{"formula": "interstitial O near the interface of amorphous SiO2 on amorphous InGaZnO4 (model 2)", "case": "1.1 Å into the amorphous InGaZnO4 from interface 2, bonded to 2 In + 1 Zn at charge +2, bonded to 2 In + 1 Zn at charge -2", "xc": "HSE06 hybrid DFT", "remark": "one site in one model; the defect moves or rebonds away from this site", "net spin polarization N↑ − N↓ in charge state 0 [μ_B]": 0.00, "d(O–Zn), shortest bond of the O atom, q = 0 [Å]": 1.97, "atomic charge of O in the intrinsic atomic orbital basis, charge state 0 [e]": -0.97}
{"formula": "Si dangling bond (backed by three O) with added O near the interface of SiO2 on the polar faces of 4H-SiC", "case": "4.6 Å into the amorphous SiO2 from interface 1, the Si face, (0001), of 4H-SiC against SiO2", "xc": "HSE06 hybrid DFT", "remark": "one site in one model; the passivant also bonds to other atoms", "net spin polarization N↑ − N↓ in charge state -1 [μ_B]": 0.00, "d(O–Si), shortest bond of the O atom, q = -1 [Å]": 1.61, "atomic charge of O in the intrinsic atomic orbital basis, charge state -1 [e]": -0.92}